Simulation summary

When a surface Hf atom (bonded to 6 O, and to F of the adsorbate; 3.1 Å below the adsorbate-free surface's top heavy atom) beside intact adsorbed MoF6 on amorphous HfO2 with 6.7 OH per nm² (coverage 0.84 per nm²) is calculated with r²SCAN on r²SCAN+rVV10 geometries (remark: one small patch, and a learned potential made the glass; partly dissociated, with a bond stretched by over 18%; a bond of the surface opens), the Bader charge of Hf (ground state) is 2.69 e and the Bader charge of Hf (with the core hole, counting its charge) is 2.86 e.

When the N-vacancy pair (NO–VO) in HfZrO4 (HZO) (space group Pc) (polar orthorhombic phase, Hf and Zr in alternate (001) planes, charge -1, on the O site with 2 Hf at 2.12 to 2.24 Å and 2 Zr at 2.15 to 2.26 Å and the O site with 2 Hf at 2.13 to 2.25 Å and 2 Zr at 2.13 to 2.26 Å, atom: Hf with 5 O at 2.07 to 2.23 Å and 1 N at 2.13 Å, 2.1 Å from the defect) is calculated with DFT-r2SCAN, the Bader charge of Hf (ground state) is 2.36 e and the change in the Bader charge of Hf (from the perfect crystal) is -0.30 e.

When a Hf atom (in C9H17HfN2O3; bonded to 2 N and C, and to 2 O of the surface) of the adsorbed product of the step O-Hf(C5H5)(NMe2)2* + O3 → O-Hf(NMe2)2(C5H5O3)* (earlier: HfCp(NMe2)3 binds at O-H and loses NMe2 as HNMe2) on α-cristobalite SiO2(101) surface with 4.9 single silanol groups per nm² (coverage 0.61 per nm²) is calculated with r²SCAN on r²SCAN+rVV10 geometries (remark: the product may have lower forms), the Bader charge of Hf (ground state) is 2.39 e, the Bader charge of Hf (with the core hole, counting its charge) is 2.38 e and the adsorbate's gain of Bader electrons with the core hole (which overstates the charge transfer) is 0.22.